Relaxed structures from a DFT study of these cases:
- a 2-atom Al cluster on bare Si(100), with buckled dimers (p(2×2))
- a single Al adatom on bare Si(100), with buckled dimers (p(2×2))
- a 3-atom Al cluster on bare Si(100), with buckled dimers (p(2×2))
- a 4-atom Al cluster on bare Si(100), with buckled dimers (p(2×2))
- a 5-atom Al cluster on bare Si(100), with buckled dimers (p(2×2))
- a 6-atom Al cluster on bare Si(100), with buckled dimers (p(2×2))

They can include metastable forms and reference structures, such as a clean host or a free molecule. Learned potentials proposed many of the starting structures, and made any amorphous part.

A slab (Al4H16Si56), relaxed in r2SCAN+rVV10 with the first 32 atoms held:
76
Lattice="10.8715 0 0 0 10.8715 0 0 0 27.7" pbc="T T F"
H 0.814 0.798 2.007
H 6.227 0.815 2
H 1.92 1.904 2.007
H 7.338 1.927 2
H 3.515 3.532 2.007
H 8.969 3.509 2
H 4.622 4.638 2.007
H 10.08 4.621 2
H 6.25 6.233 2.007
H 0.791 6.251 2
H 7.356 7.34 2.007
H 1.903 7.362 2
H 3.533 8.945 2
H 8.951 8.968 2.007
H 4.644 10.056 2
H 10.057 10.074 2.007
Si 0 0 2.928
Si 5.436 0 2.928
Si 2.718 2.718 2.928
Si 8.154 2.718 2.928
Si 0 5.436 2.928
Si 5.436 5.436 2.928
Si 2.718 8.154 2.928
Si 8.154 8.154 2.928
Si 4.077 1.359 4.287
Si 9.513 1.359 4.287
Si 1.359 4.077 4.287
Si 6.795 4.077 4.287
Si 4.077 6.795 4.287
Si 9.513 6.795 4.287
Si 1.359 9.513 4.287
Si 6.795 9.513 4.287
Si 8.136 0.032 5.648
Si 5.472 2.696 5.648
Si 10.84 2.723 5.637
Si 8.154 5.409 5.637
Si 2.718 5.462 5.637
Si 0.031 8.149 5.637
Si 5.399 8.175 5.648
Si 2.736 10.84 5.648
Si 1.333 1.33 6.924
Si 4.11 4.099 6.925
Si 6.762 6.772 6.925
Si 9.538 9.542 6.924
Si 9.468 4.036 7.048
Si 1.404 6.836 7.048
Si 6.795 1.356 7.101
Si 4.077 9.516 7.101
Si 2.751 2.685 8.151
Si 8.121 8.187 8.151
Si 0 0 8.33
Si 0 5.436 8.299
Si 5.436 5.436 8.33
Si 5.436 0 8.496
Si 8.135 2.7 8.539
Si 2.736 8.172 8.539
Si 1.413 4.023 9.495
Si 9.458 6.849 9.495
Si 3.978 1.457 9.695
Si 6.893 9.414 9.696
Si 9.573 1.286 9.829
Si 6.721 4.137 9.829
Si 4.151 6.735 9.829
Si 1.299 9.586 9.83
Si 0.532 2.321 10.911
Si 3.115 4.905 10.911
Si 7.757 5.967 10.911
Si 10.339 8.551 10.911
Si 2.227 0.57 11.035
Si 4.866 3.21 11.035
Si 6.006 7.661 11.035
Si 8.645 10.302 11.035
Al 0.988 4.449 12.158
Al 9.886 6.422 12.157
Al 3.074 2.362 12.584
Al 7.799 8.51 12.583

A slab (Al4H16Si56), relaxed in PBEsol with the first 32 atoms held:
76
Lattice="10.8715 0 0 0 10.8715 0 0 0 27.7" pbc="T T F"
H 0.814 0.798 2.007
H 6.227 0.815 2
H 1.92 1.904 2.007
H 7.338 1.927 2
H 3.515 3.532 2.007
H 8.969 3.509 2
H 4.622 4.638 2.007
H 10.08 4.621 2
H 6.25 6.233 2.007
H 0.791 6.251 2
H 7.356 7.34 2.007
H 1.903 7.362 2
H 3.533 8.945 2
H 8.951 8.968 2.007
H 4.644 10.056 2
H 10.057 10.074 2.007
Si 0 0 2.928
Si 5.436 0 2.928
Si 2.718 2.718 2.928
Si 8.154 2.718 2.928
Si 0 5.436 2.928
Si 5.436 5.436 2.928
Si 2.718 8.154 2.928
Si 8.154 8.154 2.928
Si 4.077 1.359 4.287
Si 9.513 1.359 4.287
Si 1.359 4.077 4.287
Si 6.795 4.077 4.287
Si 4.077 6.795 4.287
Si 9.513 6.795 4.287
Si 1.359 9.513 4.287
Si 6.795 9.513 4.287
Si 8.133 0.034 5.646
Si 5.473 2.694 5.645
Si 10.844 2.721 5.633
Si 8.153 5.412 5.633
Si 2.719 5.46 5.633
Si 0.028 8.151 5.633
Si 5.399 8.178 5.645
Si 2.739 10.838 5.646
Si 1.335 1.328 6.92
Si 4.113 4.098 6.92
Si 6.759 6.775 6.92
Si 9.537 9.544 6.92
Si 9.467 4.033 7.032
Si 1.405 6.839 7.032
Si 6.79 1.352 7.099
Si 4.082 9.52 7.098
Si 2.763 2.674 8.151
Si 8.109 8.199 8.151
Si 0 0 8.325
Si 0 5.436 8.272
Si 5.436 5.436 8.326
Si 5.436 0 8.503
Si 8.139 2.703 8.516
Si 2.733 8.169 8.516
Si 1.412 4.029 9.473
Si 9.46 6.843 9.473
Si 3.98 1.451 9.711
Si 6.893 9.421 9.711
Si 9.565 1.293 9.806
Si 6.733 4.133 9.806
Si 4.139 6.739 9.806
Si 1.307 9.579 9.806
Si 0.545 2.307 10.874
Si 3.128 4.894 10.888
Si 7.744 5.978 10.889
Si 10.327 8.565 10.874
Si 2.222 0.543 11.046
Si 4.889 3.215 11.03
Si 5.983 7.657 11.031
Si 8.65 10.329 11.046
Al 0.991 4.447 12.107
Al 9.881 6.425 12.107
Al 3.022 2.411 12.508
Al 7.85 8.461 12.508

A slab (Al4H16Si56), relaxed in rev-vdW-DF2 with the first 32 atoms held:
76
Lattice="10.8715 0 0 0 10.8715 0 0 0 27.7" pbc="T T F"
H 0.814 0.798 2.007
H 6.227 0.815 2
H 1.92 1.904 2.007
H 7.338 1.927 2
H 3.515 3.532 2.007
H 8.969 3.509 2
H 4.622 4.638 2.007
H 10.08 4.621 2
H 6.25 6.233 2.007
H 0.791 6.251 2
H 7.356 7.34 2.007
H 1.903 7.362 2
H 3.533 8.945 2
H 8.951 8.968 2.007
H 4.644 10.056 2
H 10.057 10.074 2.007
Si 0 0 2.928
Si 5.436 0 2.928
Si 2.718 2.718 2.928
Si 8.154 2.718 2.928
Si 0 5.436 2.928
Si 5.436 5.436 2.928
Si 2.718 8.154 2.928
Si 8.154 8.154 2.928
Si 4.077 1.359 4.287
Si 9.513 1.359 4.287
Si 1.359 4.077 4.287
Si 6.795 4.077 4.287
Si 4.077 6.795 4.287
Si 9.513 6.795 4.287
Si 1.359 9.513 4.287
Si 6.795 9.513 4.287
Si 10.843 2.722 5.648
Si 8.154 5.412 5.648
Si 2.718 5.461 5.648
Si 0.029 8.15 5.648
Si 8.136 0.033 5.658
Si 5.472 2.696 5.658
Si 5.4 8.176 5.658
Si 2.736 10.84 5.658
Si 1.335 1.328 6.946
Si 4.111 4.098 6.946
Si 6.761 6.774 6.946
Si 9.537 9.544 6.946
Si 6.793 1.355 7.118
Si 9.471 4.039 7.063
Si 1.401 6.833 7.063
Si 4.079 9.517 7.118
Si 2.756 2.68 8.188
Si 8.115 8.193 8.188
Si 0 5.436 8.329
Si 0 0 8.361
Si 5.436 5.436 8.361
Si 5.436 0 8.525
Si 8.139 2.703 8.555
Si 2.733 8.169 8.555
Si 1.414 4.022 9.536
Si 9.458 6.851 9.536
Si 3.984 1.451 9.746
Si 6.888 9.421 9.746
Si 9.567 1.292 9.86
Si 6.728 4.132 9.859
Si 4.144 6.741 9.859
Si 1.305 9.58 9.86
Si 0.533 2.316 10.957
Si 3.121 4.903 10.956
Si 7.751 5.969 10.957
Si 10.339 8.556 10.957
Si 2.237 0.549 11.099
Si 4.886 3.2 11.096
Si 5.985 7.672 11.096
Si 8.635 10.323 11.099
Al 0.991 4.444 12.226
Al 9.882 6.428 12.225
Al 3.08 2.357 12.67
Al 7.793 8.515 12.67
